Compound; Case; Theory; Length of the Ti–Cl bond that is cleaved in the reaction [angstrom]; Ti–Cl Mayer BO (bond cleaved in the reaction); Length of the Al–C bond that is cleaved in the reaction [angstrom]; Al–C Mayer BO (bond cleaved in the reaction); Ti–C distance (bond formed in the reaction) [angstrom]; Ti-C Mayer bond order (bond formed by the reaction)
transition state of the gas-phase ligand exchange Ti(CH3)CpCl2 + Al(CH3)3 → Ti(CH3)2CpCl + Al(CH3)2Cl; 2-step reaction in the singlet state, step 2; ωB97X-D3(BJ); 3.87; 0.03; 2.41; 0.26; 2.13; 0.94